* Y3Rh2Ag [P4/mmm]: DFT-HSE06 (remark: doubtful) density of states within about 0.2 eV of the Fermi level 0.694 states/eV per atom
* GeSi6C [R3m], ε_[1-100] = +0.8%, uniaxial: DFT-PBEsol density of states within about 0.2 eV of the Fermi level 0.055 states/eV per atom, energy relative to the unstrained cell 0.521 meV/atom, uniaxial stress, positive in tension 1.162 GPa
* AuTi [P4/mmm]: LDA (VWN) density of states within about 0.2 eV of the Fermi level 1.260 states/eV per atom, mean Fermi velocity 4.165 10⁵ m/s
* Zr3RhGa5 [P-62m]: DFT-r2SCAN density of states within about 0.2 eV of the Fermi level 0.354 states/eV per atom
* MgZr3N [Pmmm], -3.6% biaxial strain in the (100) plane: DFT (LDA) density of states within about 0.2 eV of the Fermi level 0.532 states/eV per atom, energy relative to the unstrained cell 41.39 meV/atom, mean in-plane stress, positive in tension -10.73 GPa
* MoTi2HfN4 [P3m1]: DFT-r2SCAN density of states within about 0.2 eV of the Fermi level 0.545 states/eV per atom
* CoNi3Nb2 [R-3m]: r2SCAN-L density of states within about 0.2 eV of the Fermi level 1.611 states/eV per atom
* ZnNiRhCa2 [Imm2], at p = 9 GPa: HISS density of states within about 0.2 eV of the Fermi level 0.279 states/eV per atom